DFT (r2SCAN) run on amorphous InGaZnO4 (cooled at 270 K/ps), O atom (neighbours Zn at 1.85 Å (which has 3 O), In at 2.03 Å (4 O), In at 2.22 Å (6 O); 3.19 Å from the defect) at an O vacancy (charge +2; the missing O was bonded to 2 In and 1 Zn; nearest metals Zn at 2.0 Å, In at 2.0 Å, In at 2.6 Å, Ga at 3.1 Å and Ga at 3.2 Å) (remark: not checked against measurements; a learned potential made the glass; without the cell's charged background, about 0.2 eV higher per unit of positive charge; with the core hole its sign may differ) finished: initial-state O 1s binding-energy shift (relative to its element's mean in the defect-free film) = 0.26 eV, initial-state O 1s binding-energy shift (relative to the same atom without the defect) = 0.76 eV